{"formula": "Li2NbSbO6", "sg": "No. 146", "xc": "DFT-PBEsol", "E_form [eV/atom]": -2.17}